MnVTe4 (P2/m) by r2SCAN+SOC => orbital magnetic moment of manganese with spins along [1 0 −0.71] 0.060 μB, orbital magnetic moment of vanadium with spins along [1 0 −0.71] -0.044 μB, μ_orb of Mn (spins ∥ b) 0.065 μB
NiPd14Pt (Amm2) by r2SCAN+SOC => m_orb(Pt) for M ∥ c 0.178 μB, orbital magnetic moment of platinum with spins along the a axis 0.169 μB
ScFe4B2 (Cmmm, no. 65) by r2SCAN+SOC => μ_orb of Sc (spins ∥ b) 0.000 μB, μ_orb of B (spins ∥ b) -0.001 μB, orbital magnetic moment of scandium with spins along the a axis -0.008 μB, orbital magnetic moment of boron with spins along the a axis -0.002 μB
YFe2AlC (Cmcm, no. 63) by r2SCAN+SOC => μ_orb of Fe (spins ∥ b) 0.060 μB, μ_orb of Al (spins ∥ b) -0.004 μB, orbital magnetic moment of iron with spins along the a axis 0.038 μB, orbital magnetic moment of aluminum with spins along the a axis -0.002 μB
tetragonal CrB (I4_1/amd, no. 141) by r2SCAN+SOC => orbital magnetic moment of chromium with spins along [−0.90 −0.90 1] -0.003 μB
MnTi4S8 (C2/m) by r2SCAN+SOC => μ_orb of Mn (spins ∥ b) 0.009 μB, orbital magnetic moment of manganese with spins along [0.47 0 1] 0.009 μB
HfNbMn (Imma, no. 74) by r2SCAN+SOC => μ_orb of Mn (spins ∥ b) -0.015 μB, m_orb(Mn) for M ∥ c -0.016 μB
MnNi6Al (P4/mmm, no. 123) by r2SCAN+SOC => m_orb(Mn) for M ∥ c 0.013 μB, orbital magnetic moment of manganese with spins along the a axis 0.013 μB
RhPd2Ag (R-3m, no. 166) by r2SCAN+SOC => m_orb(Rh) for M ∥ c 0.099 μB, m_orb(Pd) for M ∥ c 0.042 μB, orbital magnetic moment of rhodium with spins along the a axis 0.102 μB, orbital magnetic moment of palladium with spins along the a axis 0.039 μB
Nb2CoPt5 (Amm2) by r2SCAN+SOC => μ_orb of Co (spins ∥ b) 0.037 μB
FePd9In2 (P4/mmm, no. 123) by r2SCAN+SOC => m_orb(Fe) for M ∥ c 0.058 μB
TiV14Cr (Cmmm, no. 65) by r2SCAN+SOC => m_orb(Ti) for M ∥ c -0.011 μB, m_orb(Cr) for M ∥ c -0.012 μB, orbital magnetic moment of titanium with spins along the a axis -0.012 μB, orbital magnetic moment of chromium with spins along the a axis -0.015 μB
Fe2Ni8B (Immm) by r2SCAN+SOC => orbital magnetic moment of iron with spins along the a axis 0.052 μB, μ_orb of Fe (spins ∥ b) 0.051 μB
NiPd4Au3 (I4/mmm, no. 139) by r2SCAN+SOC => orbital magnetic moment of nickel with spins along [0 1 0.14] 0.080 μB, orbital magnetic moment of palladium with spins along [0 1 0.14] 0.010 μB, orbital magnetic moment of nickel with spins along the a axis 0.078 μB
FeNi12Pt3 (P4/mmm, no. 123) by r2SCAN+SOC => m_orb(Fe) for M ∥ c 0.047 μB, orbital magnetic moment of iron with spins along the a axis 0.048 μB
CoPt5 (C2/m, no. 12) by r2SCAN+SOC => orbital magnetic moment of cobalt with spins along [0.08 0 1] 0.069 μB, orbital magnetic moment of cobalt with spins along [1 0 0.40] 0.047 μB